Calculated properties

| Compound | Symmetry | Theory | Remark | Result |
|---|---|---|---|---|
| V5ZnC2 | Immm | PET-OMat-S (machine-learned potential) | - | wavenumber of the lowest-lying optical phonon at the Brillouin zone centre (negative if imaginary) 136.2 1/cm |
| In2AlNAs2 | P-3m1 | PBEsol+D3(BJ) | - | density of states within about 0.2 eV of the Fermi energy 0.350 states/eV per atom |
| CrIrZn4 | C2/m | DFT (PBEsol) | not the ground state | net magnetization 0.0 Bohr magnetons per atom |
| AgAuGa2O4 | C2 | MACE-MPA-0+D3(BJ) (machine-learned potential) | - | E_f -1.1 eV atom⁻¹ |